DFT-PBE run on ScGaS3 (space group R3c) finished: mean atomic volume = 20.4 A^3/atom
vdW-DF-cx run on WMoSi4 (space group Fddd), vanadium on the Mo site, 1 in 4 finished: mean density of states in a window of roughly ±0.4 eV centred on E_F = 0.179 states/eV per atom